{"compound": "AgCu₄", "space_group": "No. 139", "system": "(110) slab, 5.6 Å thick film", "method": "GGA-PBEsol", "remark": "doubtful", "mean density of states in a window of roughly ±0.2 eV centred on EF [states/eV per atom]": 0.355}
{"compound": "CrRh₄", "space_group": "No. 87", "system": "(110) slab, 4.2 Å thick film", "method": "GGA-PBEsol", "mean density of states in a window of roughly ±0.2 eV centred on EF [states/eV per atom]": 1.873, "spin polarization around the Fermi energy [%]": 21.04, "maximum local spin moment [μ_B]": 2.064}
{"compound": "Ga₃LaMg₄", "space_group": "No. 123", "system": "neutral v_Ga center (9-fold site), 32 atoms per supercell", "method": "HSE06 hybrid DFT", "mean density of states in a window of roughly ±0.4 eV centred on EF [states/eV per atom]": 0.321}
{"compound": "I₆Li₂Te", "space_group": "No. 148", "system": "two-dimensional crystal, 1L nanosheet", "method": "rVV10", "cleaving energy [J/m2]": 0.28}
{"compound": "Co₂PtSi₂", "space_group": "No. 127", "system": "(100) slab, 6.6 Å thick film", "method": "GGA-PBEsol", "total magnetic moment per atom [μB per atom]": 0.15}
{"compound": "AuCa₂Ga", "space_group": "No. 38", "method": "r2SCAN meta-GGA", "lattice parameter a [angstrom]": 4.513, "lattice constant b [angstrom]": 4.171, "cell parameter along the c axis [angstrom]": 10.95, "calculated density [g/cc]": 5.586, "⟨dNN⟩ [angstrom]": 2.879, "minimum nearest-neighbour distance [angstrom]": 2.661}
{"compound": "MgAg3ZnGa", "space_group": "P21/m", "system": "neutral Zn-on-Ga antisite, 36-atom cell, from the pure elements", "method": "HSE06 hybrid DFT", "remark": "doubtful: it includes the strain energy of another functional's geometry", "E_f [eV]": 0.02}
{"compound": "Mn₅Ta₄Ti", "space_group": "No. 123", "method": "GGA-PBEsol", "cell volume per atom [Å3/atom]": 13.6}
{"compound": "As₃Ga₅InSb₃", "space_group": "No. 25", "system": "neutral v_Ga center (site 3 of 5), 24 atoms per supercell", "method": "GGA-PBEsol", "average outward relaxation of the first-neighbor shell around the defect [angstrom]": -0.439, "maximum atomic displacement in the host lattice [angstrom]": 0.498}
{"compound": "HfN₄Sc₄", "space_group": "No. 166", "system": "(101̄1) slab, 5.5 Å thick film", "method": "HSE06 hybrid DFT", "computed bandgap [eV]": 0.00}
{"compound": "Ag₃Au₂Ni₄", "space_group": "No. 12", "method": "r2SCAN meta-GGA", "mean density of states in a window of roughly ±0.4 eV centred on EF [states/eV per atom]": 0.974, "spin polarization around the Fermi energy [%]": -60.21, "maximum local spin moment [μ_B]": 0.516}
{"compound": "O₁₁SrTa₄", "space_group": "No. 182", "system": "Bi_Ta center (site 1 of 2), 1 of 8 replaced", "method": "r2SCAN-L", "remark": "doubtful: it includes the strain energy of another functional's geometry", "energy of substitution [eV]": 7.90}
{"compound": "HSSc", "space_group": "No. 187", "system": "Cd_Sc center, 1 of 8 replaced", "method": "HSE06 hybrid DFT", "remark": "doubtful", "total spin magnetic moment of the cell [μ_B]": 0.250, "maximum local spin moment [μ_B]": 0.022}
{"compound": "GaIr₃Si₄Y₂", "space_group": "No. 115", "system": "Al_Ga center, 1 of 4 replaced", "method": "r2SCAN meta-GGA", "energy of substitution [eV]": -0.58}
{"compound": "Mg5RhCu4", "space_group": "P4/mmm", "system": "Ag substituting for Mg (site 2 of 3), 1 in 20", "method": "GGA-PBEsol", "mean density of states in a window of roughly ±0.4 eV centred on EF [states/eV per atom]": 0.311}
{"compound": "AgO₄PZn", "space_group": "No. 82", "system": "(100) slab, 7.7 Å thick film", "method": "GGA-PBEsol", "E_vac − E_VBM [eV]": 6.89}